O vacancy with added F near the amorphous Al2O3/amorphous InGaZn4O7 interface (0.4 Å into the amorphous Al2O3 from interface 2) was studied in HISS (remark: one site in one model; shallow levels aren't counted), where its charge state stable throughout the band gap of amorphous InGaZn4O7 equals 1 e.

Within HISS, O-vacancy defect near the interface of an amorphous HfO2 film on amorphous InGaZn4O7 (5.5 Å into the amorphous HfO2 from interface 2, at a site bonded to 4 Hf) (remark: one site in one model; shallow levels aren't counted; a nearby site is lower; a lower state of another sort isn't counted; a lower structure may be missing) is found to have a charge state stable throughout the band gap of amorphous InGaZn4O7 of 2 e.